Simulation summary

At the r2SCAN, with independent particles level, IrNiHf4 in I422 shows a k (film, λ = 365 nm) of 2.42 and a film refractive index at 365 nm of 2.21.

At the r2SCAN+U with the gap of HSE06, with independent particles level, W2Y2O7 in C2/m shows a k (film, λ = 365 nm) of 0.08 and a film refractive index at 365 nm of 2.37.